Simulation summary

ordered Sc$_{0.2}$Al$_{0.8}$N [I$\bar{4}$m2, tetragonal], neutral Al vacancy (V$_\text{Al}$) (site 1 of 2), 50-atom cell, chemical potentials of the pure elements
functional: r²SCAN+D3(BJ)-ATM
remark: doubtful: it includes the strain energy of another functional's geometry
formation energy: 9.34 eV

TaNbRu$_5$Co [P4/mmm, tetragonal], neutral Nb-on-Ta antisite (Nb$_\text{Ta}$), 32-atom cell, chemical potentials of the pure elements
functional: r2SCAN meta-GGA
formation energy: 0.23 eV

AuSnSb [F$\bar{4}$3m, cubic], neutral Au interstitial (Au$_\text{i}$), 24-atom cell, chemical potentials of the pure elements
functional: GGA-PBEsol
formation energy: 0.62 eV

Ca$_2$Pt$_3$PdSi$_4$ [C222, orthorhombic], neutral Pt vacancy (V$_\text{Pt}$) (5-fold site), 30-atom cell, chemical potentials of the pure elements
functional: optB88-vdW
remark: doubtful: it includes the strain energy of another functional's geometry
formation energy: 2.89 eV

Zr$_3$PdZn$_2$ [P4/mmm, tetragonal], neutral Zr-on-Zn antisite (Zr$_\text{Zn}$), 24-atom cell, chemical potentials of the pure elements
functional: GGA-PBEsol
formation energy: 0.83 eV

Rh5PtAl6 [Cmmm], neutral Rh vacancy (site 3 of 3), 36-atom cell, from the pure elements
functional: SG4
remark: doubtful: it includes the strain energy of another functional's geometry
formation energy: 2.07 eV

CrAl [P4/nmm, tetragonal], neutral Cr vacancy (V$_\text{Cr}$), 32-atom simulation cell, Al-rich chemical potentials
functional: LAK
remark: doubtful: it includes the strain energy of another functional's geometry
formation energy: -2.53 eV

PdAu4In [C2/m], neutral Au vacancy (next to 7 Au, 3 In and 2 Pd), 36-atom cell, from the pure elements
functional: r²SCAN+SOC
remark: doubtful: it includes the strain energy of another functional's geometry
formation energy: 0.47 eV